Compound  Functional  Remark  Result
trigonal BaMg₂P₂(0001)/hexagonal MoSe₂(0001) heterostructure  r2SCAN+rVV10 with HSE06 band edges  -  VBO (film relative to the substrate) 0.663 eV; CBO (film relative to the substrate) 1.02 eV
cubic K₂O(110)/tetragonal CuInSe₂(101) heterostructure  r2SCAN+rVV10 with HSE06 band edges  -  VBO (film relative to the substrate) -0.197 eV; CBO (film relative to the substrate) 2.28 eV
face-centered cubic Rh(100)/scheelite-type SrZnF₄(001) interface  r2SCAN+rVV10  -  minimum distance across the interface d_min 2.25 Å; interfacial dipole energy 0.883 eV
P-3m1 SrMg2Sb2(0001) on Pm-3m BaSnO3(100), fit 2  r2SCAN+rVV10  -  ideal work of separation (W_sep) 1.99 J/m²; minimum distance across the interface d_min 2.02 Å; interfacial dipole energy 0.304 eV
MgS/Hg₀.₂₅Zn₀.₇₅S₀.₈₇₅Te₀.₁₂₅ (substrate: ZnSe(001))  HSE06 with spin–orbit coupling  -  CBO (second layer relative to the first layer) -1.18 eV; VBO (first layer relative to the second layer) -1.60 eV; calculated Eg(first layer) 4.54 eV; calculated Eg(second layer) 1.76 eV
Pa-3 PdSb2(100) on Fm-3m CrN(100)  r2SCAN+rVV10 with HSE06 band edges  this method failed a lab check: a barrier's change between two metals on one substrate  n-type SBH 0.711 eV; p-type SBH 0.908 eV
MoTe2 on WSeS  r2SCAN+rVV10 with HSE06 band edges  this method failed a lab check: barrier for holes  VBO (bottom layer relative to the top layer) -0.780 eV
2D heterostructure PdSe₂/SnS  r2SCAN+rVV10 with HSE06 band edges  -  CBO (top layer relative to the bottom layer) -0.560 eV